First-principles data

[PET-MAD-S 1.6 (machine-learned potential)] ordered SnS₀.₈Se₀.₂ in Immm, No. 71: formation energy from the elements = -0.42 eV per atom